When the (10-11) surface of Ti2Pd2Sn [R-3m] (11.1 Å film) is calculated with HSE06 (remark: doubtful: it includes the strain energy of another functional's geometry), the surface energy is 1.64 J/m².
We ran MACE-MPA-0+D3(BJ) (machine-learned potential) on the (010) surface of Ca2ScOsO6 [P21/c] (8.4 Å film) (remark: not the ground state) and found that its surface energy is 1.74 J/m².
We ran PET-OMat-S (machine-learned potential) on the (101) face of tetragonal In4ZnPd [P4/mmm] (14.8 Å thick layer) and found that its surface energy is 0.47 J/m².
We ran r2SCAN on the (110) face of cubic AmP [Fm-3m] (11.9 Å thick layer) and found that its surface energy is 1.31 J/m².
We ran HSE06 on the (100) face of orthorhombic AlCsCl4 [Pnma] (17.5 Å thick layer) and found that its surface energy is 0.08 J/m².
When the (100) face of tetragonal InScSr [P4/nmm] (7.4 Å thick layer) is calculated with LDA (remark: doubtful: it includes the strain energy of another functional's geometry), the surface energy is 1.05 J/m².
We ran MACE-MPA-0 (machine-learned potential) on the (100) surface of Sr4Sb2O [I4mm] (9.9 Å film) (remark: doubtful) and found that its surface energy is 0.60 J/m².
When the (11-20) surface of Ta4SnC2As [P-6m2] (4.9 Å film) is calculated with PET-MAD-S 1.6 (machine-learned potential), the surface energy is 2.34 J/m².
When the (110) surface of TiW2 [I4/mmm] (11.1 Å film) is calculated with r2SCAN+SOC, the surface energy is 2.83 J/m².
When the (110) surface of Cr2Co [I4/mmm] (8.5 Å film) is calculated with MEAM (force field), the surface energy is 2.00 J/m².
We ran PET-OMat-S (machine-learned potential) on the (001) surface of beta-BiFeO3 [Pnma] (5.4 Å film) (remark: not the ground state) and found that its surface energy is 0.43 J/m².
We ran HSE06 on the (001) face of orthorhombic BaSO4 [Pnma] (3.6 Å thick layer) and found that its surface energy is 0.36 J/m².
We ran r2SCAN+SOC on the (110) face of tetragonal SnRuSc2 [P4/mmm] (4.5 Å thick layer) and found that its surface energy is 1.35 J/m².
When the (100) face of monoclinic In2Sr2O5 [C2/m] (14.4 Å thick layer) is calculated with SevenNet-0 (machine-learned potential), the surface energy is 0.47 J/m².
We ran HSE06 on the (10-10) face of hexagonal InPd2Ti [P63/mmc] (11.4 Å thick layer) (remark: doubtful: it includes the strain energy of another functional's geometry) and found that its surface energy is 1.76 J/m².
We ran HSE06 on the (010) face of monoclinic GaMg2Ge [P21/m] (7.9 Å thick layer) (remark: doubtful: it includes the strain energy of another functional's geometry) and found that its surface energy is 0.83 J/m².
We ran r2SCAN on the (100) face of orthorhombic TlLu2F7 [Cmmm] (10.3 Å thick layer) and found that its surface energy is 0.49 J/m².
We ran LDA on the (010) surface of PdNi3 [C2/m] (3.9 Å film) (remark: doubtful: it includes the strain energy of another functional's geometry) and found that its surface energy is 2.92 J/m².
We ran LDA on the (110) surface of CuZnAs [F-43m] (6.1 Å film) (remark: doubtful: it includes the strain energy of another functional's geometry) and found that its surface energy is 1.02 J/m².
We ran PBEsol on the (010) face of triclinic ordered Cd0.6Hg0.4S0.2Te0.8 [P1] (6.7 Å thick layer) and found that its surface energy is 0.26 J/m².
When the (10-10) face of hexagonal ZnZr6Sb2 [P-62m] (13.2 Å thick layer) is calculated with r2SCAN, the surface energy is 1.68 J/m².
We ran r2SCAN on the (010) surface of Nb3WMo6 [P21/m] (6.7 Å film) and found that its surface energy is 3.04 J/m².
We ran r2SCAN+D3(BJ) on the (10-11) face of rhombohedral TiSrO3 [R-3] (13.3 Å thick layer) and found that its surface energy is 1.02 J/m².
When the (11-20) face of trigonal Cu3NiCo2 [P3m1] (6.2 Å thick layer) is calculated with r2SCAN, the surface energy is 2.14 J/m².